DFT results

amorphous indium gallium zinc oxide with an atomic ratio of In:Ga:Zn = 4:1:1, In atom (bonded to 5 O; 3.34 Å from the defect) at interstitial H (charge -1; as H on metal; nearest metals Zn at 1.7 Å, Ga at 1.7 Å, Zn at 2.3 Å, Zn at 2.7 Å and Ga at 3.1 Å)
functional: HSE06 on r2SCAN geometries
remark: such values missed their lab check, which had only other elements; a learned potential made the glass; usually not the lowest form at this charge
quadrupole coupling C_Q of ¹¹⁵In: -221 MHz

amorphous In-Ga mixed oxide with a molar In-to-Ga ratio of 1:1, In atom (bonded to 5 O at 2.07 to 2.32 Å), quenched structure 1, no defects
functional: HSE06 on r2SCAN geometries
remark: such values missed their lab check, which had only other elements; a learned potential made the glass
quadrupole coupling C_Q of ¹¹⁵In: 377 MHz

a-In₂O₃, In atom (bonded to 5 O; to 6 O without the defect; 3.84 Å from the defect) at an O vacancy (charge +2; the missing O was bonded to 3 In; nearest metals In at 2.5 Å, In at 2.9 Å, In at 3.2 Å, In at 3.6 Å and In at 3.8 Å)
functional: r2SCAN
remark: such values missed their lab check, which had only other elements; a learned potential made the glass; includes a lasting rearrangement of the glass
quadrupole coupling C_Q of ¹¹⁵In: -211 MHz
field-gradient asymmetry η: 0.24

amorphous indium gallium zinc oxide with an atomic ratio of In:Ga:Zn = 5:1:6, In atom (bonded to 6 O; 3.98 Å from the defect) at an O vacancy (charge 0; the missing O was bonded to 2 In and 2 Zn; nearest metals Zn at 2.1 Å, In at 2.3 Å, Zn at 2.3 Å, In at 2.5 Å and Zn at 2.9 Å)
functional: r2SCAN
remark: such values missed their lab check, which had only other elements; a learned potential made the glass; it may ionize in a larger cell; the sign means little, as η is near 1
quadrupole coupling C_Q of ¹¹⁵In: -131 MHz
field-gradient asymmetry η: 0.94

amorphous indium gallium zinc oxide with an atomic ratio of In:Ga:Zn = 3:1:2, In atom (neighbours O at 2.06, 2.16, 2.16, 2.18 and 2.28 Å; nearest metal Ga at 3.16 Å; 2.3 Å from the defect) at an O vacancy (charge +2; the missing O was bonded to 2 In, 1 Ga and 1 Zn; nearest metals In at 2.1 Å, In at 2.3 Å, Ga at 2.4 Å, Zn at 2.9 Å and Ga at 3.3 Å)
functional: LAK on r2SCAN geometries
remark: such values missed their lab check, which had only other elements; a learned potential made the glass; includes a lasting rearrangement of the glass
quadrupole coupling C_Q of ¹¹⁵In: 402 MHz
field-gradient asymmetry η: 0.33

amorphous InGaZnO4, In atom (bonded to 6 O; 3.95 Å from the defect) at interstitial H (charge -1; as a hydroxyl; nearest metals Zn at 2.4 Å, Zn at 2.6 Å, In at 2.8 Å, In at 2.8 Å and In at 2.9 Å)
functional: r2SCAN
remark: such values missed their lab check, which had only other elements; a learned potential made the glass; it may ionize in a larger cell; metals trap two of the electrons, and in HSE06 such forms are almost never as stable as charge +1
quadrupole coupling C_Q of ¹¹⁵In: 240 MHz
field-gradient asymmetry η: 0.63

amorphous In-Ga mixed oxide with a molar In-to-Ga ratio of 2:1, In atom (bonded to 6 O; 3.83 Å from the defect) at interstitial H (charge -1; as H on metal; nearest metals Ga at 1.8 Å, In at 1.8 Å, In at 2.9 Å, Ga at 3.0 Å and Ga at 3.3 Å)
functional: LAK on r2SCAN geometries
remark: such values missed their lab check, which had only other elements; a learned potential made the glass; usually not the lowest form at this charge
quadrupole coupling C_Q of ¹¹⁵In: 101 MHz

amorphous In-Ga-Zn oxide (In:Ga:Zn = 4:2:3), In atom (bonded to 6 O; 2.89 Å from the defect) at interstitial H (charge +1; as a hydroxyl; nearest metals Zn at 2.5 Å, Zn at 2.7 Å, Zn at 2.8 Å, In at 2.9 Å and Ga at 3.6 Å)
functional: LAK on r2SCAN geometries
remark: such values missed their lab check, which had only other elements; a learned potential made the glass
quadrupole coupling C_Q of ¹¹⁵In: -159 MHz

amorphous indium gallium zinc oxide with an atomic ratio of In:Ga:Zn = 5:1:3, In atom (with a share of the trapped electrons; neighbours O at 2.10, 2.17, 2.18, 2.41 and 2.41 Å; nearest metal In at 3.04 Å; 2.58 Å from the defect) at an O vacancy holding one H (charge -1; as H on metal; the missing O was bonded to 3 In and 1 Zn; nearest metals In at 1.7 Å, Zn at 2.1 Å, In at 2.5 Å, In at 2.6 Å and In at 3.4 Å)
functional: HSE06 on r2SCAN geometries
remark: such values missed their lab check, which had only other elements; a learned potential made the glass; it may ionize in a larger cell; metals trap two of the electrons, and in HSE06 such forms are almost never as stable as charge +1
quadrupole coupling C_Q of ¹¹⁵In: -209 MHz
field-gradient asymmetry η: 0.70

amorphous indium gallium zinc oxide with an atomic ratio of In:Ga:Zn = 1:3:2, In atom (bonded to 5 O; 2.60 Å from the defect) at interstitial H (charge -1; as a hydroxyl; nearest metals Ga at 2.4 Å, Ga at 2.4 Å, In at 2.6 Å, In at 2.6 Å and Ga at 3.0 Å)
functional: r2SCAN
remark: such values missed their lab check, which had only other elements; a learned potential made the glass; it may ionize in a larger cell; metals trap two of the electrons, and in HSE06 such forms are almost never as stable as charge +1
quadrupole coupling C_Q of ¹¹⁵In: 164 MHz
field-gradient asymmetry η: 0.22

amorphous indium gallium zinc oxide with an atomic ratio of In:Ga:Zn = 2:2:1, In atom (bonded to 6 O at 2.11 to 2.49 Å), quenched structure 2, no defects
functional: HSE06 on r2SCAN geometries
remark: such values missed their lab check, which had only other elements; a learned potential made the glass
quadrupole coupling C_Q of ¹¹⁵In: -111 MHz

amorphous In-Ga mixed oxide with a molar In-to-Ga ratio of 3:1, In atom (bonded to 6 O; 2.96 Å from the defect) at interstitial H (charge +1; as a hydroxyl; nearest metals Ga at 2.3 Å, In at 2.6 Å, In at 2.8 Å, In at 3.0 Å and In at 3.0 Å)
functional: HSE06 on r2SCAN geometries
remark: such values missed their lab check, which had only other elements; a learned potential made the glass
quadrupole coupling C_Q of ¹¹⁵In: 271 MHz

amorphous indium gallium zinc oxide with an atomic ratio of In:Ga:Zn = 1:2:1, In atom (bonded to 5 O; to 6 O without the defect; 3.87 Å from the defect) at interstitial H (charge -1; as H on metal; nearest metals Zn at 1.6 Å, In at 1.9 Å, Ga at 2.8 Å, In at 2.9 Å and In at 2.9 Å)
functional: LAK on r2SCAN geometries
remark: such values missed their lab check, which had only other elements; a learned potential made the glass; usually not the lowest form at this charge
quadrupole coupling C_Q of ¹¹⁵In: -350 MHz

amorphous In-Zn mixed oxide with a molar In-to-Zn ratio of 1:1, In atom (bonded to 5 O; to 4 O without the defect; 3.92 Å from the defect) at an O vacancy (charge 0; the missing O was bonded to 2 In and 1 Zn; nearest metals In at 1.7 Å, Zn at 2.0 Å, In at 2.2 Å, In at 3.1 Å and Zn at 3.8 Å)
functional: HSE06 on r2SCAN geometries
remark: such values missed their lab check, which had only other elements; a learned potential made the glass
quadrupole coupling C_Q of ¹¹⁵In: -241 MHz

amorphous In-Ga-Zn oxide (In:Ga:Zn = 3:1:1), In atom (bonded to 6 O; 2.54 Å from the defect) at interstitial H (charge +1; as a hydroxyl; nearest metals In at 2.5 Å, In at 2.8 Å, In at 2.9 Å, In at 3.1 Å and In at 3.1 Å)
functional: LAK on r2SCAN geometries
remark: such values missed their lab check, which had only other elements; a learned potential made the glass
quadrupole coupling C_Q of ¹¹⁵In: 193 MHz

amorphous indium gallium zinc oxide with an atomic ratio of In:Ga:Zn = 3:2:1, In atom (with a share of the trapped electrons; neighbours O at 2.13, 2.16, 2.22 and 2.26 Å; nearest metal In at 2.80 Å; 2.09 Å from the defect) at an O vacancy holding one H (charge -1; as H on metal; the missing O was bonded to 2 In and 2 Ga; nearest metals Ga at 2.0 Å, In at 2.1 Å, In at 2.2 Å, Ga at 2.2 Å and In at 3.5 Å)
functional: HSE06 on r2SCAN geometries
remark: such values missed their lab check, which had only other elements; a learned potential made the glass; metals trap two of the electrons, and in HSE06 such forms are almost never as stable as charge +1
quadrupole coupling C_Q of ¹¹⁵In: -311 MHz
field-gradient asymmetry η: 0.60

amorphous In-Zn mixed oxide with a molar In-to-Zn ratio of 1:2, In atom (bonded to 6 O; 3.82 Å from the defect) at an O vacancy (charge +2; the missing O was bonded to 3 In and 2 Zn; nearest metals Zn at 2.2 Å, In at 2.4 Å, In at 2.4 Å, Zn at 2.4 Å and In at 2.6 Å)
functional: LAK on r2SCAN geometries
remark: such values missed their lab check, which had only other elements; a learned potential made the glass
quadrupole coupling C_Q of ¹¹⁵In: 55 MHz

amorphous indium gallium zinc oxide with an atomic ratio of In:Ga:Zn = 2:1:1, In atom (with a share of the trapped electrons; neighbours O at 2.13, 2.24, 2.27 and 2.35 Å; nearest metal Zn at 2.73 Å; 3.96 Å from the defect) at interstitial H (charge -1; as a hydroxyl; nearest metals Ga at 2.4 Å, In at 2.7 Å, In at 2.9 Å, Zn at 2.9 Å and In at 3.1 Å)
functional: LAK on r2SCAN geometries
remark: such values missed their lab check, which had only other elements; a learned potential made the glass; the structure isn't a minimum in HSE06; it may ionize in a larger cell; metals trap two of the electrons, and in HSE06 such forms are almost never as stable as charge +1; includes a lasting rearrangement of the glass
quadrupole coupling C_Q of ¹¹⁵In: -280 MHz
field-gradient asymmetry η: 0.33

amorphous In-Ga-Zn oxide (In:Ga:Zn = 10:1:1), In atom (bonded to 5 O at 2.06 to 2.33 Å), defect-free, quenched sample 1
functional: r2SCAN with semicore states
remark: such values missed their lab check, which had only other elements; a learned potential made the glass; the sign means little, as η is near 1
quadrupole coupling C_Q of ¹¹⁵In: -348 MHz